Computed values

- gas-phase reaction CpIn + HBr → InBr + C5H6: ωB97X-D3(BJ) In-Br distance (new bond, first product) 2.53 Å, MBO of the newly formed In–Br bond in product 1 0.94, charge on In in the first product from Hirshfeld population analysis 0.34 e, H–C internuclear separation for the new bond in the second-listed product 1.11 Å, second-product Mayer bond order for the newly created H–C bond 0.92